GFN1-xTB (tight binding) gives tetragonal ordered InP$_{0.5}$As$_{0.5}$ (P$\bar{4}$m2, #115) (-1% equibiaxial strain in (110)) a lowest ω$_{opt}$(Γ) (< 0 if imaginary) of 29.63 cm-1.

DFT-PBEsol predicts that Sn2GeC (P-4m2) has a transverse sound velocity v$_t$ of the polycrystalline aggregate of 2.516 km/s and an elastic-constant Debye temperature T$_D$ of 299.8 K.